{"formula": "intermetallic Zr2WAl3", "sg": "R-3m", "xc": "r²SCAN", "real part of the relative permittivity at 633 nm": 0.15, "optical dielectric constant (imaginary part, 633 nm)": 19}
{"formula": "intermetallic BaPtIn4", "sg": "Pmma", "xc": "r²SCAN", "In 5p orbital occupancy per atom": 2.1, "E_F-referenced center of mass of the occupied In 5p partial DOS [eV]": -3.25}
{"formula": "Ca3GdSb3", "sg": "Cc", "xc": "r2SCAN+rVV10", "total magnetic moment per atom [Bohr magnetons per atom]": 0.00}
{"formula": "yttrium nickel germanide Y3NiGe3", "sg": "C2/m", "xc": "r²SCAN", "Y 4d orbital occupancy per atom": 2.1, "E_F-referenced center of mass of the occupied Y 4d partial DOS [eV]": -2.20, "Ni 3d orbital occupancy per atom": 8.9, "E_F-referenced center of mass of the occupied Ni 3d partial DOS [eV]": -1.89, "Ge 4s orbital occupancy per atom": 1.4, "E_F-referenced center of mass of the occupied Ge 4s partial DOS [eV]": -8.74}